Simulation summary

Calculations on a film of K3As(10-10) [P6_3/mmc] on CuGaS2(101) [I-42d] with r2SCAN+rVV10 with HSE06 band edges yield a VBO (film − the substrate) of 1.37 eV and a CBO (film − the substrate) of -0.0880 eV.
With r2SCAN+rVV10 with HSE06 band edges, we obtain for a film of Ar(111) [Fm-3m] on MoSe2(0001) [P6_3/mmc] a VBO (film − the substrate) of -5.61 eV and a CBO (film − the substrate) of 3.40 eV.